Computed values

When AlBAsSb in Pmm2 (+4.5% uniaxial strain along [001]) is calculated with r2SCAN, the longest B–neighbour distance in the first coordination sphere is 2.326 Å and the strain averaged over the two transverse directions is -1.151 %. We ran r2SCAN on Sn2Cs2Cl5I in Amm2 (+2% biaxial strain in the (001) plane) and found that its energy difference ΔE with respect to the unstrained lattice is 4.412 meV atom⁻¹ and its ⟨σ∥⟩ (tension positive) is 0.891 GPa. When Co2LuBGe in I4mm (on the lattice of LaCo2BGe) is calculated with MS2, the calculated bandgap is 0.00 eV. We ran MACE-MPA-0 (machine-learned potential) on Ta2NbAsP2 in Amm2 and found that its ΔHf is -0.80 eV per atom. When YNi2B2C in I4/mmm (+1.2% biaxial strain in the (100) plane) is calculated with r²SCAN+rVV10, the electronic DOS in a window of about ±0.2 eV centered on the Fermi energy is 0.512 states/eV per atom. We ran HSE06 on ZnInF5 in C2/c and found that its mean Zn–neighbor distance (6 nearest neighbors) is 2.028 Å. When Sc3S2 in R-3m (-1.2% uniaxial strain along [0001]) is calculated with LDA, the electronic DOS in a window of about ±0.2 eV centered on the Fermi energy is 0.944 states/eV per atom, the energy difference ΔE with respect to the unstrained lattice is 0.998 meV atom⁻¹ and the uniaxial stress (tension positive) is -1.369 GPa. When A15 V3Ga in Pm-3n is calculated with MACE-MPA-0 (machine-learned potential), the lowest zone-center optical phonon frequency (negative if imaginary) is -69.08 1/cm. We ran PBEsol on SrBa2S3 in P-3m1 and found that its static dielectric constant κ is 13.6. We ran WC on Au2CrO2 in P-3m1 (+1% biaxial strain in the (0001) plane) (remark: doubtful: the k-mesh, or the interpolation on it, may be too coarse) and found that its magnetization M is 0.54 μB/atom. We ran PET-OMat-S (machine-learned potential) on Fe6ZnSi in P4/mmm and found that its G_VRH is 50.75 GPa, its isotropic Young's modulus in the Voigt–Reuss–Hill (VRH) scheme is 135.3 GPa, its C11 is 268.3 GPa, its C12 is 7.63 GPa, its C13 is 129.2 GPa and its C33 is 146.9 GPa. When Na3As in Pm-3m is calculated with r²SCAN+SOC (remark: doubtful), the orientationally averaged effective hole mass (harmonic average) is 1.355 m_e. We ran PET-MAD-S 1.6 (machine-learned potential) on CaLi2SiSe4 in I-4 and found that its C44 is 11.67 GPa, its Poisson's ratio νH in the Hill approximation is 0.358, its longitudinal acoustic velocity (polycrystalline average) is 3.743 km/s, its transverse acoustic velocity vT in polycrystalline form is 1.761 km/s and its elastic-constant Debye temperature TD is 199.2 K. We ran HSE06 on AlGaIn2Sb3As in P1 and found that its cell volume per atom is 30.1 Å3/atom. We ran PBEsol on PdTl2Br6 in Fm-3m and found that its lowest zone-center optical phonon frequency (negative if imaginary) is -29.35 1/cm. When CrFe4Co in F-43m is calculated with HSEsol, the cell volume per atom is 12.7 Å3/atom. When SrRa3O4 in Cmmm is calculated with PBEsol (remark: without LO-TO splitting), the highest-frequency Γ mode without LO–TO splitting is 400 1/cm. When BiInK2Cl6 in R3 is calculated with SevenNet-l3i5 (machine-learned potential), the G_VRH is 4.69 GPa, the isotropic Young's modulus in the Voigt–Reuss–Hill (VRH) scheme is 12.66 GPa, the C11 is 20.69 GPa, the C12 is 13.06 GPa, the C13 is 10.85 GPa and the C33 is 17.39 GPa. We ran TM on Li2BaTe2 in I4/mmm and found that its ΔHf is -1.37 eV per atom. When ordered ZnTe0.25Se0.75 in P-43m is calculated with PET-MAD-S 1.6 (machine-learned potential), the G_VRH is 28.47 GPa, the isotropic Young's modulus in the Voigt–Reuss–Hill (VRH) scheme is 73.02 GPa, the maximum zone-centre vibrational frequency of the computational cell is 203.4 1/cm, the ΔH_mix relative to ZnTe (F-43m) and ZnSe (F-43m) is 17.57 meV atom⁻¹, the Poisson's ratio νH in the Hill approximation is 0.282 and the longitudinal acoustic velocity (polycrystalline average) is 4.177 km/s. We ran PET-MAD-S 1.6 (machine-learned potential) on ZnSn2CdTe4 in C2/m and found that its lowest zone-center optical phonon frequency (negative if imaginary) is -28.22 1/cm. When GaY3O6 in Cmc2_1 (at 4 GPa) is calculated with N12, the cell volume per atom is 12.6 Å3/atom. When GaRu2Hf in Immm is calculated with MACE-MPA-0 (machine-learned potential), the maximum zone-centre vibrational frequency of the computational cell is 206.3 1/cm. When ordered Ba0.8Sr0.2Te in R-3m (+1.2% uniaxial strain along [0001]) is calculated with HSE06, the lowest zone-center optical phonon frequency (negative if imaginary) is 34.21 1/cm.